DFT results

| Crystal | Space group | System | Method | Magnetic moment [μB/atom] | experimental value |
|---|---|---|---|---|---|
| MnFe5Ni2 | P42/mmc | - | r2SCAN meta-GGA | 2.42 | - |
| Cs2UCl6 (dicesium uranium hexachloride) | No. 164 | - | r²SCAN+SOC | 0.21 | - |
| Fe2B (iron hemiboride) | No. 140 | biaxially strained by +2.4% in the (001) plane | DFT (PBEsol) | 1.16 | unstrained Fe2B (CuAl2 type, I4/mcm): saturation moment per atom = 1.27 μB |
| Fe5Co2Pt | R3m | +1.5% biaxial strain in the (0001) plane | DFT (PBEsol) | 2.16 | - |